Simulation summary

ScAlSiO5 in Pbca / r2SCAN / density: 2.96 g/cm³ / energy above competing phases: 76 meV/atom / cohesive energy: 6.63 eV/atom
Cr2MnGe in Ama2 / r2SCAN / density: 7.05 g/cm³ / energy above competing phases: 85 meV/atom / cohesive energy: 3.52 eV/atom / states at Fermi level: 0.56 per eV per atom
AgGaSn2Bi4 in I-42m / r2SCAN+rVV10 / density: 7.34 g/cm³ / energy above competing phases: 137 meV/atom / cohesive energy: 2.78 eV/atom / states at Fermi level: 0.13 per eV per atom
ScVWO7 in P2_1/c / r2SCAN+rVV10 / density: 5.20 g/cm³ / energy above competing phases: 75 meV/atom / cohesive energy: 6.52 eV/atom
HfV2Co in Cm / r2SCAN / density: 9.68 g/cm³ / cohesive energy: 5.20 eV/atom / states at Fermi level: 0.799 per eV per atom
Na2LiVO4 in P-1 / r2SCAN / density: 2.58 g/cm³ / cohesive energy: 4.84 eV/atom
Mo2SiO7 in P4/mbm / r2SCAN+rVV10 / density: 4.64 g/cm³ / energy above competing phases: 309 meV/atom / cohesive energy: 5.78 eV/atom / states at Fermi level: 0.25 per eV per atom
Li2Mn3Ga2Te8 in F222 / r2SCAN / density: 4.78 g/cm³ / cohesive energy: 2.98 eV/atom
BeSnBi2 in I-42d / r2SCAN+rVV10 / density: 7.45 g/cm³ / energy above competing phases: 169 meV/atom / cohesive energy: 2.94 eV/atom / states at Fermi level: 0.01 per eV per atom
Y2W2O7 in C2/m / r2SCAN+U / density: 7.98 g/cm³ / energy above competing phases: 52 meV/atom
CoMn2O5 in P-1 / r2SCAN+U / density: 5.12 g/cm³ / energy above competing phases: 24 meV/atom
KV4O10 in Pma2 / r2SCAN+U / density: 3.09 g/cm³ / energy above competing phases: 26 meV/atom
cupric molybdate (CuMoO4) in Cmcm / r2SCAN+U+rVV10 / density: 4.94 g/cm³ / energy above competing phases: 68 meV/atom
Be4MnO5 in P2_1 / r2SCAN+U / density: 3.65 g/cm³ / energy above competing phases: 91 meV/atom
LaAgMgSe3 in C2/m / r2SCAN / density: 5.86 g/cm³ / energy above competing phases: 24 meV/atom / cohesive energy: 4.17 eV/atom
Au5SbS4 in Cm / r2SCAN+rVV10 / density: 8.94 g/cm³ / energy above competing phases: 39 meV/atom / cohesive energy: 3.50 eV/atom
Sr3SnO4 in P63mc / r2SCAN / density: 5.35 g/cm³ / energy above competing phases: 128 meV/atom / cohesive energy: 5.02 eV/atom
HfSi3 in Cmcm / r2SCAN / density: 6.37 g/cm³ / energy above competing phases: 195 meV/atom / cohesive energy: 5.33 eV/atom / states at Fermi level: 0.32 per eV per atom
In2WO3 in P-1 / r2SCAN / density: 7.80 g/cm³ / cohesive energy: 5.09 eV/atom / states at Fermi level: 0.07 per eV per atom
Sr3Co2Rh2 in Immm / r2SCAN / density: 5.69 g/cm³ / cohesive energy: 3.71 eV/atom / states at Fermi level: 0.432 per eV per atom
Na3Mg3Hf7TaN14 in R3 / r2SCAN / density: 9.14 g/cm³ / energy above competing phases: 52 meV/atom / cohesive energy: 6.11 eV/atom
GaHfN in P3m1 / r2SCAN / density: 10.53 g/cm³ / energy above competing phases: 57 meV/atom / cohesive energy: 5.89 eV/atom / states at Fermi level: 0.19 per eV per atom
NaCoTaO4 in Pc / r2SCAN+U / density: 6.50 g/cm³ / energy above competing phases: 37 meV/atom
FeAlO3 in C2/m / r2SCAN+U / density: 4.28 g/cm³ / energy above competing phases: 48 meV/atom
SnSiF in P-1 / r2SCAN+rVV10 / density: 4.46 g/cm³ / energy above competing phases: 96 meV/atom / cohesive energy: 4.38 eV/atom / states at Fermi level: 0.15 per eV per atom
manganese monotelluride (MnTe) in F-43m / r2SCAN / density: 4.83 g/cm³ / energy above competing phases: 21 meV/atom / cohesive energy: 3.34 eV/atom; vs experiment: MnTe (P63/mmc): cohesive energy 585 kJ/mol (heats of formation); MnTe (hexagonal, P63/mmc): density 6 g/cm³ (298 K)
AlZrBO5 in C2/c / r2SCAN / density: 4.83 g/cm³ / cohesive energy: 6.89 eV/atom
FeGeTe3 in R3m / r2SCAN+rVV10 / density: 6.55 g/cm³ / energy above competing phases: 59 meV/atom / cohesive energy: 3.33 eV/atom / states at Fermi level: 0.52 per eV per atom
Ga5Si in Cmce, no spin / r2SCAN / density: 5.40 g/cm³ / cohesive energy: 3.10 eV/atom / states at Fermi level: 0.143 per eV per atom
Mo3ReO12 in P4, NM calculation / r2SCAN+U / density: 5.05 g/cm³ / states at Fermi level: 0.073 per eV per atom
WNiB in Pnma / r2SCAN / density: 13.72 g/cm³ / energy above competing phases: 14 meV/atom / cohesive energy: 6.64 eV/atom / states at Fermi level: 0.55 per eV per atom
rock-salt indium monoarsenide, NM calculation / r2SCAN+rVV10 / density: 6.96 g/cm³ / cohesive energy: 3.02 eV/atom / states at Fermi level: 0.57 per eV per atom; vs experiment: InAs (F-43m): density 5.66 g/cm³ (given as specific gravity), cohesive energy 130 kcal/mol